monoclinic HfO2 (space group P21/c), Al on Hf's site, charge -1 by r²SCAN → Al off-centering distance d_off 0.25 angstrom